DFT results

With SG4, we obtain for a neutral vacant La site (next to 2 Al, 6 Ga and 4 La) in AlGa₃La₃ (space group P1̄) (28 atoms/cell) a near-Fermi-level density of states (DOS, window half-width ≈ 0.4 eV) of 0.718 states/eV per atom.

With DFT-HSE06, we obtain for neutral interstitial As in Y₈As₄PSe₃ (space group R3̄m) (32 atoms/cell) a near-Fermi-level density of states (DOS, window half-width ≈ 0.4 eV) of 0.225 states/eV per atom.

With optB88-vdW, we obtain for a Fe-for-Rh substitution (4-fold site) in Rh₆YSi₄ (space group P6̄m2) (1 of 18 replaced) a near-Fermi-level density of states (DOS, window half-width ≈ 0.4 eV) of 0.434 states/eV per atom.

With r2SCAN+D3(BJ), we obtain for SnZnPdIr (space group I4̄m2) a near-Fermi-level density of states (DOS, window half-width ≈ 0.4 eV) of 0.324 states/eV per atom.

With DFT-r2SCAN, we obtain for Ru₇Mo₃Ti₃ (space group R3m) a near-Fermi-level density of states (DOS, window half-width ≈ 0.4 eV) of 1.179 states/eV per atom.

Calculations on Gd substituting for W in W (space group Im-3m) (1 in 32) with HSE03 (remark: doubtful) yield a near-Fermi-level density of states (DOS, window half-width ≈ 0.4 eV) of 0.318 states/eV per atom.

Calculations on titanium(II) telluride (space group P4/nmm) with HSE12s yield a near-Fermi-level density of states (DOS, window half-width ≈ 0.4 eV) of 0.492 states/eV per atom.

Calculations on a Zn-for-Pd substitution (next to 2 Au and 10 Pd) in AuPd₇ (space group Fm3̄m) (1 of 28 replaced) with DFT-HSE06 yield a near-Fermi-level density of states (DOS, window half-width ≈ 0.4 eV) of 0.967 states/eV per atom.

With DFT-PBEsol, we obtain for Al₃MoSc₂ (space group R3̄m) a near-Fermi-level density of states (DOS, window half-width ≈ 0.4 eV) of 0.746 states/eV per atom.

With DFT-r2SCAN, we obtain for an In-for-Al substitution in Al₃CuZr₃Si₂ (space group P31m) (1 of 9 replaced) a near-Fermi-level density of states (DOS, window half-width ≈ 0.4 eV) of 0.370 states/eV per atom.

With vdW-DF-cx, we obtain for a neutral vacant Cu site in CuIr₄Y₂P₃ (space group P4̄m2) (40 atoms/cell) a near-Fermi-level density of states (DOS, window half-width ≈ 0.4 eV) of 0.340 states/eV per atom.

Calculations on a Te-for-Se substitution (site 2 of 3) in BiY₆Se₅ (space group C2/m) (1 of 15 replaced) with DFT-PBEsol yield a near-Fermi-level density of states (DOS, window half-width ≈ 0.4 eV) of 0.456 states/eV per atom.

Calculations on a Sc-for-Ta substitution (site 2 of 4) in AlRuTa₈C₆ (space group P6̄m2) (with 12.5% scandium) with DFT (LDA) yield a near-Fermi-level density of states (DOS, window half-width ≈ 0.4 eV) of 0.373 states/eV per atom.

With BEEF-vdW, we obtain for a neutral Lu vacancy (next to 6 Se) in Lu4Se3S (space group Pm-3m) (32-atom cell) a near-Fermi-level density of states (DOS, window half-width ≈ 0.4 eV) of 0.433 states/eV per atom.

Calculations on a Pb-for-Bi substitution in BiCuPd₆ (space group P4/mmm) (1 of 4 replaced) with DFT-r2SCAN yield a near-Fermi-level density of states (DOS, window half-width ≈ 0.4 eV) of 0.860 states/eV per atom.

Calculations on neutral antisite Bi on the Sn sublattice in BiSn₂In₉ (space group P4/mmm) (24 atoms/cell) with DFT-PBEsol yield a near-Fermi-level density of states (DOS, window half-width ≈ 0.4 eV) of 0.502 states/eV per atom.

Calculations on a Pb-for-Mg substitution in CuIrMg₄ (space group I422) (1 of 32 replaced) with rMS-RPBEl yield a near-Fermi-level density of states (DOS, window half-width ≈ 0.4 eV) of 0.312 states/eV per atom.

Calculations on GaNb₂Ti₂C₃ (space group P6₃/mmc) with HISS yield a near-Fermi-level density of states (DOS, window half-width ≈ 0.4 eV) of 0.340 states/eV per atom.

Calculations on an As-for-Sb substitution in Au₃Sb₂ (space group R3̄m) (1 of 14 replaced) with r2SCAN+SOC yield a near-Fermi-level density of states (DOS, window half-width ≈ 0.4 eV) of 0.431 states/eV per atom.

Calculations on FeMo₃Ta₂ (space group R3̄m) with DFT-PBEsol yield a near-Fermi-level density of states (DOS, window half-width ≈ 0.4 eV) of 1.083 states/eV per atom, a spin polarization P close to the Fermi level of 5.03 % and a maximum local spin moment of 1.598 μ_B.

Calculations on neutral antisite Sb on the Ni sublattice in NiCaSb₂ (space group P4/nmm) (32 atoms/cell) with DFT-PBEsol yield a near-Fermi-level density of states (DOS, window half-width ≈ 0.4 eV) of 0.513 states/eV per atom.

Calculations on a F-for-N substitution (next to 2 Hf, 3 Nb and 1 Zr) in ordered Hf₀.₅Zr₀.₅NbN₂ (space group C2/m) (with 6.25% fluorine) with r2SCAN+D3(BJ)+SOC yield a near-Fermi-level density of states (DOS, window half-width ≈ 0.4 eV) of 0.268 states/eV per atom.

With DFT-r2SCAN, we obtain for Pd₄Pt₂Y₂B (space group I4/mmm) a near-Fermi-level density of states (DOS, window half-width ≈ 0.4 eV) of 0.338 states/eV per atom.

Calculations on FeSN (space group Pmn2₁) with DFT-HSE06 yield a near-Fermi-level density of states (DOS, window half-width ≈ 0.4 eV) of 0.020 states/eV per atom and a maximum local spin moment of 1.006 μ_B.

With rev-vdW-DF2, we obtain for TaNbW4Mo2 (space group P-4m2) a near-Fermi-level density of states (DOS, window half-width ≈ 0.4 eV) of 0.445 states/eV per atom.

Calculations on a neutral interstitial H atom in CrTi₄CN₄ (space group R3̄m) (40 atoms/cell) with DFT-r2SCAN yield a near-Fermi-level density of states (DOS, window half-width ≈ 0.4 eV) of 0.353 states/eV per atom, a spin polarization P close to the Fermi level of -9.31 %, a total spin moment ms of the cell of 8.572 μ_B and a maximum local spin moment of 2.360 μ_B.

With DFT (LDA), we obtain for SnGa₃IrScY₂Ge (space group Pm) a near-Fermi-level density of states (DOS, window half-width ≈ 0.4 eV) of 0.348 states/eV per atom.

With DFT-PBEsol, we obtain for a Mn-for-Co substitution in C15 Co₂Ti (1 of 16 replaced) (remark: doubtful: the average over energy may be far from the value at the Fermi level itself, and can even change the other way) a near-Fermi-level density of states (DOS, window half-width ≈ 0.4 eV) of 1.381 states/eV per atom.

With DFT (LDA), we obtain for a Sn-for-Te substitution (next to 2 Cu and 2 Ge) in copper germanium telluride (space group Cm) (1 of 15 replaced) a near-Fermi-level density of states (DOS, window half-width ≈ 0.4 eV) of 0.289 states/eV per atom.

With DFT-r2SCAN, we obtain for a S-for-Cl substitution in a sheet of TlRuOCl₄ (1 of 16 replaced) a near-Fermi-level density of states (DOS, window half-width ≈ 0.4 eV) of 0.365 states/eV per atom.

Calculations on neutral antisite Ta on the Hf sublattice in TaHfSe₃Te (space group P3m1) (24 atoms/cell) with DFT-r2SCAN yield a near-Fermi-level density of states (DOS, window half-width ≈ 0.4 eV) of 0.432 states/eV per atom.

With DFT-r2SCAN, we obtain for Ga₂Au₈Sb (space group P1̄) a near-Fermi-level density of states (DOS, window half-width ≈ 0.4 eV) of 0.286 states/eV per atom.